DFT results

crystal  symmetry  system  theory  remark  result
InGaZnO4  P2/m, #10  Sn-vacancy pair (Sn_In–Va_Ga), Ga and Zn ordered in rows, charge -1, spin 1/2, on the In site with 6 O at a mean 2.19 Å, about C1 symmetry, nucleus: Ga with 5 O at 1.81 to 2.14 Å, 2.14 Å from the atom with the most spin  hybrid DFT (HSE06)  -  quadrupole coupling eQVzz/h of ⁶⁹Ga -20.0 MHz; field-gradient asymmetry η 0.26; net spin on the atom (in its Voronoi cell) -0.006 electrons; net s spin on the atom (in its PAW sphere) -0.003 electrons; net p spin on the atom (in its PAW sphere) -0.005 electrons; net d spin on the atom (in its PAW sphere) 0.001 electrons
GaN  -  Ga-on-N antisite, charge -1, spin 1/2, about Cs symmetry, nucleus: Ga with 4 N at 1.91 to 1.95 Å, 4.94 Å from the atom with the most spin, mean of 2 alike  DD-PBE0 on HSE06 geometries  -  quadrupole coupling eQVzz/h of ⁶⁹Ga 6.09 MHz; net spin on the atom (in its Voronoi cell) 0.006 electrons
monoclinic Ga2O3  -  C-on-O substitution, charge +3, spin 1/2, on the O site with 3 Ga at a mean 1.91 Å, about C1 symmetry, nucleus: Ga with 5 O at 1.88 to 2.04 Å, 2.48 Å from the atom with the most spin  PBEsol on HSE06 geometries  this charge is never the stable one  quadrupole coupling eQVzz/h of ⁶⁹Ga 23.3 MHz; net spin on the atom (in its Voronoi cell) 0.034 electrons